Task: estimate the HSE06 result for the F–C complex (Fᵢ–C(O)) in α-quartz SiO₂ (#154) (charge 0, spin 1/2, about C1 symmetry, nucleus: O with 2 Si at 1.61 to 1.62 Å, 2.74 Å from the atom with the most spin).
Answer: Np↑ − Np↓ in the atom's PAW sphere 0.009 electrons